Simulation summary

Bi₆Pd₅ [No. 71] by r²SCAN => real part of the dielectric function at 633 nm -9.3, optical dielectric constant (imaginary part, 633 nm) 17
InNi₃ [No. 139] by r²SCAN => real part of the dielectric function at 633 nm -10, optical dielectric constant (imaginary part, 633 nm) 16
Al₄Cu₉Ca [No. 140] by r²SCAN => real part of the dielectric function at 633 nm -11, optical dielectric constant (imaginary part, 633 nm) 11
Rh₂NiMn [No. 123] by r²SCAN => real part of the dielectric function at 633 nm -14, optical dielectric constant (imaginary part, 633 nm) 26
SnPd₂Mg [No. 225] by r²SCAN => real part of the dielectric function at 633 nm -4.8, optical dielectric constant (imaginary part, 633 nm) 2.1
RuRhGaSi [F-43m] by r²SCAN => real part of the dielectric function at 633 nm 4.4, optical dielectric constant (imaginary part, 633 nm) 16
Y₈P₃Te₃Se [No. 166] by r2SCAN+rVV10 => real part of the dielectric function at 633 nm 2.9, optical dielectric constant (imaginary part, 633 nm) 6.3
Ag₅Zr₄ [No. 139] by r²SCAN => real part of the dielectric function at 633 nm 0.06, optical dielectric constant (imaginary part, 633 nm) 24
HfFe4B [P6/mmm] by r²SCAN => real part of the dielectric function at 633 nm -0.49, optical dielectric constant (imaginary part, 633 nm) 26
Ag₂LaSr [No. 123] by r²SCAN => real part of the dielectric function at 633 nm -4.5, optical dielectric constant (imaginary part, 633 nm) 10
AgCuPt [No. 107] by r²SCAN => real part of the dielectric function at 633 nm -6.8, optical dielectric constant (imaginary part, 633 nm) 20
Mo3Al2Si4 [C2] by r²SCAN => real part of the dielectric function at 633 nm 18, optical dielectric constant (imaginary part, 633 nm) 15